crystal, space group, functional, result
tetragonal La₂Ni₄AlSi₃, P4̄m2, DFT-r2SCAN, Al 3p orbital occupancy per atom 2.2; occupied Al 3p band centre relative to EF -3.47 eV; Si 3p orbital occupancy per atom 3.0; occupied Si 3p band centre relative to EF -3.15 eV
tetragonal La₂Cu₄AuSi₃, P4̄m2, DFT-r2SCAN, La 5d orbital occupancy per atom 2.3; occupied La 5d band centre relative to EF -2.77 eV; La 4f orbital occupancy per atom 0.2; occupied La 4f band centre relative to EF -2.05 eV; Cu 3d orbital occupancy per atom 9.7; occupied Cu 3d band centre relative to EF -3.42 eV
tetragonal Mn₆GaAl, P4/mmm, DFT-r2SCAN, Mn 3d orbital occupancy per atom 5.7; occupied Mn 3d band centre relative to EF -2.90 eV; Ga 4s orbital occupancy per atom 1.4; occupied Ga 4s band centre relative to EF -7.13 eV; Ga 4p orbital occupancy per atom 2.9; occupied Ga 4p band centre relative to EF -3.42 eV
tetragonal Ce₂VZnAs₂O₂, P4̄m2, DFT-r2SCAN, O 2p orbital occupancy per atom 4.7; occupied O 2p band centre relative to EF -4.99 eV
orthorhombic Zr₂NbPt, Ama2, DFT-r2SCAN, Zr 4d orbital occupancy per atom 3.1; occupied Zr 4d band centre relative to EF -1.72 eV; Nb 4d orbital occupancy per atom 4.2; occupied Nb 4d band centre relative to EF -1.66 eV; Pt 5d orbital occupancy per atom 8.8; occupied Pt 5d band centre relative to EF -3.83 eV
Ni4CoO8, C2/m, r2SCAN+U, Ni 3d orbital occupancy per atom 8.0; occupied Ni 3d band centre relative to EF -3.79 eV; Co 3d orbital occupancy per atom 7.2; occupied Co 3d band centre relative to EF -2.12 eV; O 2p orbital occupancy per atom 4.9; occupied O 2p band centre relative to EF -3.63 eV
YPd5Sn2, Immm, DFT-r2SCAN, Y 4d orbital occupancy per atom 1.9; occupied Y 4d band centre relative to EF -3.06 eV; Pd 4d orbital occupancy per atom 9.3; occupied Pd 4d band centre relative to EF -3.25 eV; Sn 5s orbital occupancy per atom 1.4; occupied Sn 5s band centre relative to EF -7.69 eV
monoclinic TiW₄, C2/m, DFT-r2SCAN, Ti 3d orbital occupancy per atom 2.9; occupied Ti 3d band centre relative to EF -1.62 eV; W 5d orbital occupancy per atom 5.0; occupied W 5d band centre relative to EF -2.60 eV